{"formula": "Zr3O2", "sg": "R-3m", "xc": "r²SCAN", "density [g/cm³]": 7.03, "energy above competing phases [meV/atom]": 240, "cohesive energy [eV/atom]": 6.66, "states at Fermi level [per eV per atom]": 0.42}
{"formula": "Cu3SiO3", "sg": "P2_1", "xc": "r²SCAN", "density [g/cm³]": 5.12, "energy above competing phases [meV/atom]": 78, "cohesive energy [eV/atom]": 4.99, "states at Fermi level [per eV per atom]": 0.07}
{"formula": "Cu5GaO3S", "sg": "P-1", "xc": "r2SCAN+rVV10", "density [g/cm³]": 6.15, "energy above competing phases [meV/atom]": 73, "cohesive energy [eV/atom]": 4.32}
{"formula": "ZrSnS4", "sg": "P-3m1", "xc": "r2SCAN+rVV10", "density [g/cm³]": 4.09, "energy above competing phases [meV/atom]": 0, "cohesive energy [eV/atom]": 4.78}